Q: What does WC give for AuSbTe2 (R3m)?
A: The density of electronic states g(E) within roughly 0.2 eV on either side of the Fermi level is 0.602 states/eV per atom and the average v<sub>F</sub> is 8.108 10⁵ m/s.

Q: What does DFT (PBE) give for CrMoRu<sub>6</sub> (Pmm2)?
A: The density of electronic states g(E) within roughly 0.2 eV on either side of the Fermi level is 1.018 states/eV per atom.

Q: What does DFT-LDA give for FeSe (P6<sub>3</sub>/mmc) (under uniaxial strain of +1.5% in the [1-100] direction, other dimensions fixed)?
A: The density of electronic states g(E) within roughly 0.2 eV on either side of the Fermi level is 1.108 states/eV per atom, the average v<sub>F</sub> is 2.617 10⁵ m/s, the spin polarization near the Fermi level is -32.61 % and the maximum local spin moment is 1.646 μ_B.

Q: What does WC give for NiAl<sub>5</sub> (C2/m)?
A: The density of electronic states g(E) within roughly 0.2 eV on either side of the Fermi level is 0.383 states/eV per atom.

Task: estimate the DFT (PBE) result for Ag<sub>3</sub>Cu<sub>3</sub>AlSn (Pm) (+3.6% biaxial strain parallel to (001)).
Answer: density of electronic states g(E) within roughly 0.2 eV on either side of the Fermi level 0.300 states/eV per atom

Q: What does vdW-DF2 give for dhcp Cu?
A: The density of electronic states g(E) within roughly 0.2 eV on either side of the Fermi level is 0.301 states/eV per atom and the average v<sub>F</sub> is 10.56 10⁵ m/s.

Q: What does r2SCAN+SOC give for TaVN<sub>2</sub> (P-6m2) (-2% biaxial strain parallel to (0001))?
A: The density of electronic states g(E) within roughly 0.2 eV on either side of the Fermi level is 0.050 states/eV per atom.

Task: estimate the DFT-LDA result for MoSi (P2<sub>1</sub>3).
Answer: density of electronic states g(E) within roughly 0.2 eV on either side of the Fermi level 0.690 states/eV per atom

Task: estimate the DFT (PBEsol) result for Cu<sub>5</sub>Ge<sub>2</sub> (R-3m).
Answer: density of electronic states g(E) within roughly 0.2 eV on either side of the Fermi level 0.311 states/eV per atom

Q: What does DFT (PBEsol) give for ZrTi (P-3m1)?
A: The density of electronic states g(E) within roughly 0.2 eV on either side of the Fermi level is 1.045 states/eV per atom and the average v<sub>F</sub> is 2.492 10⁵ m/s.

Q: What does DFT (PBE) give for MoReS<sub>2</sub>Se<sub>2</sub> (Cm) (+1.6% biaxial strain parallel to (100))?
A: The density of electronic states g(E) within roughly 0.2 eV on either side of the Fermi level is 0.468 states/eV per atom.

Task: estimate the DFT (PBEsol) result for MoTaS4 (P-6m2) (on the lattice of MoReS4).
Answer: density of electronic states g(E) within roughly 0.2 eV on either side of the Fermi level 0.396 states/eV per atom

Task: estimate the rVV10 result for SiSCl2 (C2/m).
Answer: density of electronic states g(E) within roughly 0.2 eV on either side of the Fermi level 0.228 states/eV per atom

Q: What does PBEsol+SOC give for rock-salt ZrN (Fm-3m)?
A: The density of electronic states g(E) within roughly 0.2 eV on either side of the Fermi level is 0.322 states/eV per atom and the average v<sub>F</sub> is 10.45 10⁵ m/s.

Task: estimate the DFT (PBEsol) result for Ni<sub>4</sub>SiGe<sub>3</sub> (Pm) (uniaxial strain ∥ [010]: +2%).
Answer: density of electronic states g(E) within roughly 0.2 eV on either side of the Fermi level 0.271 states/eV per atom, strain energy per atom 1.942 meV atom⁻¹ and uniaxial stress (+ tensile, − compressive) 2.064 GPa

Q: What does TPSS give for body-centered cubic Au?
A: The density of electronic states g(E) within roughly 0.2 eV on either side of the Fermi level is 0.284 states/eV per atom, the average v<sub>F</sub> is 14.00 10⁵ m/s and the E − E<sub>fcc</sub> is 24.66 meV atom⁻¹.

Task: estimate the DFT (PBE) result for VSn2S3Se3 (P3m1).
Answer: density of electronic states g(E) within roughly 0.2 eV on either side of the Fermi level 0.259 states/eV per atom, spin polarization near the Fermi level 72.70 % and maximum local spin moment 1.592 μ_B

Task: estimate the DFT (PBEsol) result for InSn<sub>3</sub> (Fm-3m) (uniaxial strain ∥ [111]: -0.8%).
Answer: density of electronic states g(E) within roughly 0.2 eV on either side of the Fermi level 0.581 states/eV per atom, strain energy per atom 0.341 meV atom⁻¹ and uniaxial stress (+ tensile, − compressive) -0.161 GPa

Q: What does r2SCAN meta-GGA give for W4AlN5 (I4/m) (at 3 GPa) (remark: doubtful)?
A: The density of electronic states g(E) within roughly 0.2 eV on either side of the Fermi level is 0.173 states/eV per atom.

Q: What does DFT (PBEsol) give for TiPdAgIn (F-43m)?
A: The density of electronic states g(E) within roughly 0.2 eV on either side of the Fermi level is 0.599 states/eV per atom and the average v<sub>F</sub> is 3.140 10⁵ m/s.

Task: estimate the SCAN result for Ag (Fm-3m).
Answer: density of electronic states g(E) within roughly 0.2 eV on either side of the Fermi level 0.254 states/eV per atom, average v<sub>F</sub> 14.75 10⁵ m/s, G<sub>VRH</sub> 32.83 GPa, Young's modulus (Voigt–Reuss–Hill average) 89.71 GPa, elastic stiffness c11 138.9 GPa and elastic stiffness c12 98.13 GPa
As measured, it has a shear modulus of 28 GPa (fcc), a Young's modulus of 81 GPa (fcc, 293 K), a C11 of 122.2 GPa (single crystal) and a C12 of 93.4 GPa (single crystal, 293 K).

Q: What does r2SCAN+SOC give for HfMoN<sub>2</sub> (P-6m2)?
A: The density of electronic states g(E) within roughly 0.2 eV on either side of the Fermi level is 0.582 states/eV per atom and the average v<sub>F</sub> is 2.721 10⁵ m/s.

Q: What does r2SCAN+rVV10 give for 1T-NiTe<sub>2</sub> ((10-10)-plane biaxial strain: +1.5%, cell clamped out of plane)?
A: The density of electronic states g(E) within roughly 0.2 eV on either side of the Fermi level is 0.512 states/eV per atom and the average v<sub>F</sub> is 5.971 10⁵ m/s.

Task: estimate the DFT (PBE) result for bcc W.
Answer: density of electronic states g(E) within roughly 0.2 eV on either side of the Fermi level 0.452 states/eV per atom, average v<sub>F</sub> 7.935 10⁵ m/s, G<sub>VRH</sub> 147.6 GPa, Young's modulus (Voigt–Reuss–Hill average) 381.3 GPa, elastic stiffness c11 511.9 GPa and elastic stiffness c12 202.1 GPa
In experiments on it, the shear modulus is 160 GPa (isotropic-solid value), the Young's modulus is 410 GPa (wire), the C11 is 522.7 GPa (bcc, 298 K) and the C12 is 204.4 GPa (bcc, 298 K).